Computed values

BaB2S4 (space group P4/nbm), temperature: 300
functional: Boltzmann equation in PET-MAD, on a structure that the potential relaxed and DFT didn't
coherence fraction κC/κL at room temperature (MLIP, BTE): 2 %
4-phonon scattering normalised by total scattering for heat-transporting modes at room temperature (phonon Boltzmann equation, MLFF): 5 %
phonon MFP at 50% of cumulative κL at room temperature from the Boltzmann transport equation with an MLIP: 21.9 nm

ScAsPo (space group P4/nmm)
functional: r2SCAN+rVV10
net magnetization: 0.00 μB/atom

SnCl3 (space group P31c)
functional: r2SCAN+rVV10
net magnetization: 0.00 μB/atom

SbOCl (space group P4/nmm)
functional: r²SCAN
formation energy per atom: -1.23 eV/atom
lab value: SbOCl (monoclinic, P21/c): formation enthalpy = -1.31 eV/atom (298 K)

PaUCo2 (space group C2)
functional: r²SCAN
net magnetization: 0.00 μB/atom

ScTe (space group Fm-3m)
functional: r²SCAN
formation energy per atom: -1.26 eV/atom

LiZnP (space group F-43m)
functional: r²SCAN
CV per unit volume at 298 K (r²SCAN, harmonic): 2.32 MJ/(m³·K)

Cs2Sr2W3O12 (space group C2)
functional: r²SCAN
formation energy per atom: -2.65 eV/atom

Ca6La6O3(BO3)8 (space group Cm)
functional: r²SCAN
formation energy per atom: -3.27 eV/atom

Li12CaHg (space group Fm-3c)
functional: r²SCAN
formation energy per atom: -0.06 eV/atom

inverse spinel Zn2SnO4 (space group Imma)
functional: r²SCAN
atomic volume: 11.6 Å^3/atom

NiAs-type IrSn
functional: r²SCAN
electrical resistivity at 300 K: 9.8 μΩ cm

Li2PtGa2 (space group R-3m)
functional: r2SCAN+rVV10
atomic volume: 13.9 Å^3/atom

Rb3TaO4 (space group Cm)
functional: r2SCAN+rVV10
formation energy per atom: -2.43 eV/atom

Be3B2N (space group P-6m2)
functional: a learned potential, at 300 K with vibrations, on a structure that the potential relaxed and DFT didn't
volume at room temperature from a machine-learned potential including vibrational effects: 7.23 Å^3/atom

Li3VO3 (space group R3m)
functional: r²SCAN
atomic volume: 8.8 Å^3/atom

RaBaNi2O6 (space group P63/mmc)
functional: r2SCAN+U
ρ: 7.37 g/cc
energy relative to competing phases: 169 meV atom⁻¹
N(EF): 0.21 per eV per atom

Tc4O11F6 (space group P-1)
functional: r2SCAN+rVV10 with independent particles and HSE06's gap, at 589 nm
birefringence Δn at 589 nm for a photon energy below the direct gap: 0.294
sub-direct-gap refractive index n(589 nm): 2.28

Li2MgPb3 (space group P4/mmm), wavelength: 633, thickness: 10
functional: GGA-PBEsol
CIELAB b*: 23
CIELAB chroma C*ab: 24
solar absorptivity of a planar surface: 13 %
visible light transmission (VLT) at 10 nm film thickness: 48 %
hyperbolic bandwidth: 0.00 eV
ΔR between polarizations at 633 nm: 1 points

TlInSnTe4 (space group I222)
functional: r2SCAN+rVV10
ρ: 6.12 g/cc
energy relative to competing phases: 34 meV atom⁻¹
E_coh: 2.96 eV/atom

Nb2In7C (space group R-3m), wavelength: 633, thickness: 10
functional: GGA-PBEsol
smallest principal value of ħω_p: 3.40 eV
median-to-maximum ratio of the plasma frequencies along the three principal axes: 1
reflectivity at 633 nm: 79 %
LSPR quality factor −ε′/ε″ (λ = 633 nm): 0.95
lightness L*: 91
a*: 1

NaZn4Sb3 (space group P6_3/mmc)
functional: r²SCAN
net magnetization: 0.00 μB/atom

NbB12 (space group Fm-3m)
functional: r²SCAN
formation energy per atom: -0.03 eV/atom

LiLa2Pb (space group Fm-3m)
functional: GGA-PBEsol
electron-phonon-coupling-weighted log-average phonon energy: 6.3 meV
λL (clean limit): 94 nm
superconducting coherence length in the clean limit: 1643 nm
λep⟨(ħω)²⟩: 57 meV²
thermodynamic critical field Hc at 0 K: 2 mT